DFT results

- SiC (silicon carbide) (P6$_{3}$mc, hexagonal), C on the Si sublattice at the C-terminated core of the 90° basal-plane Shockley partial, 4H polytype, Burgers vector 1/3⟨1-100⟩, line along ⟨11-20⟩, glide plane (0001), core structure: glide set, with the single-period reconstruction, one defect per 12.3 Å of line: DFT (r2SCAN) (remark: this method missed its lab check in Si) binding energy to the dislocation (positive if they attract, Fermi level 0.51 eV above the valence band) 1.02 eV, binding energy to the dislocation (positive if they attract, Fermi level 2.07 eV above the valence band) 1.02 eV